Computed values

r2SCAN+rVV10 gives Ti3InB (Pm-3m, cubic) a net magnetic moment μ of 0.00 Bohr magnetons per atom.
r2SCAN+U predicts that ScMoO4 (Pbcn, orthorhombic) has a net magnetic moment μ of 0.00 Bohr magnetons per atom.
r2SCAN+U+rVV10 predicts that CuCrO4 (Cmcm, orthorhombic) has a net magnetic moment μ of 0.00 Bohr magnetons per atom.
r²SCAN predicts that CuSbSe (Pnma, orthorhombic) has a net magnetic moment μ of 0.00 Bohr magnetons per atom.
r2SCAN+rVV10 predicts that PdH6C4O4 (P21/m) has a net magnetic moment μ of 0.00 Bohr magnetons per atom.
r²SCAN predicts that LaPb2Bi2 (Cmcm) has a net magnetic moment μ of 0.00 Bohr magnetons per atom.
r²SCAN gives α-Y2Si2O7 a net magnetic moment μ of 0.00 Bohr magnetons per atom.
r²SCAN gives Sc2SbS (R-3m, rhombohedral) a net magnetic moment μ of 0.00 Bohr magnetons per atom.
r²SCAN gives Na2Rh12Ge7 (P-6, hexagonal) a net magnetic moment μ of 0.00 Bohr magnetons per atom.
r²SCAN predicts that Sc4NiAl (F-43m) has a net magnetic moment μ of 0.12 Bohr magnetons per atom.
r²SCAN gives LaPd2Al3 (P6/mmm, hexagonal) a net magnetic moment μ of 0.00 Bohr magnetons per atom.
r²SCAN predicts that Sc4Ir3Zn (I4/mmm, tetragonal) has a net magnetic moment μ of 0.00 Bohr magnetons per atom.
HSEsol predicts that CaIn2O4 (Fd-3m, cubic) has a net magnetic moment μ of 0.00 Bohr magnetons per atom.
r2SCAN+U predicts that Magnéli phase Ti7O13 (remark: the magnetic order is undecided) has a net magnetic moment μ of 0.05 Bohr magnetons per atom.
r²SCAN predicts that Zn2Si2Sb3P (C2, monoclinic) has a net magnetic moment μ of 0.00 Bohr magnetons per atom.
r2SCAN+rVV10 gives CuIn2Se4 (Fd-3m, cubic) a net magnetic moment μ of 0.00 Bohr magnetons per atom.